DFT results

According to HSE06, on the structure from r2SCAN+rVV10, of the electrons alone, at long wavelengths, tavorite-type LiCr(PO4)F has a n (HSE06) of 1.726 and a Δn (HSE06) of 0.097.

According to r2SCAN+rVV10, CsP3O8 (P-1) has a bulk modulus B of 22 GPa.

At the r2SCAN level, Sr4Ga3Ge (Amm2) shows a formation energy of -0.6 eV/atom.

According to r2SCAN, for the best-conducting or the mean polarisation, YPdZn (Pnma) (remark: above a zero of ε1 at 6.88 eV that is too damped to count) has a lowest plasmon resonance energy (max-conductivity or avg. polarization) of 12.52 eV.

According to r2SCAN+rVV10, Cu2HgSnTe2S2 (C2) has a bulk modulus B of 61 GPa.

According to PBEsol with ACBN0's U's, CaZn3Ti4O12 (Im-3) has a ⟨U_p⟩ (ACBN0, most electronegative anion) of 7.4 eV.

At the r2SCAN+rVV10, from the optical spectrum level, CrSi2-type HfSn2 shows a plasma frequency ωp of the free electrons of 4.72 eV.

At the r2SCAN level, Sc2SbTe (P-6m2) shows a G of 42 GPa and a Young's modulus of elasticity of 105 GPa.

At the r2SCAN+rVV10 level, a (10-11)-oriented surface of C36 MgNi2 shows a surface energy of 2.1 J/m2.

At the r2SCAN+U level, Au3V2O8 (P-1) shows a G of 23 GPa and a Young's modulus of elasticity of 60 GPa.

According to DD-RSH-CAM with spin-orbit coupling, CuBeGaSe3 (Cc) has a calculated DD-RSH-CAM direct–fundamental gap difference Eg,dir − Eg of 0.00 eV.

According to r2SCAN, Y2NiAlGe5 (Amm2) has a superconducting gap variation across the Fermi surface (r2SCAN, SOC-corrected where applicable) of 76 %, a London magnetic penetration depth of the defect-free crystal of 60 nm, a clean-limit coherence length (r2SCAN, with any SOC correction) of 185 nm, a r2SCAN λ⟨ω²⟩ with spin-orbit correction where applied of 175 meV² and an Allen-Dynes logarithmic average frequency ωln (r2SCAN, any SOC correction included) of 13.9 meV.

According to r2SCAN for the defects, against the other code's G0W0 band edges, SrGeTeO6 (P312) has a p-type doping limit above the G0W0 VBM of 2.61 eV.

According to r2SCAN, TlY5Te4 (I4/m) has an electron-phonon resistivity at 300 K of 38 μΩ cm.

According to r2SCAN, CaZrAs2 (I4_1/amd) has a mass density of 5.12 g/cm³, an E_hull (compound itself excluded from the hull) of 71 meV/atom, a cohesive energy of the solid of 4.71 eV/atom and a density of states at the Fermi energy of 0.10 per eV per atom.

According to r2SCAN+rVV10, HgSn3SbP (P2_1/m) has a bulk modulus B of 38 GPa.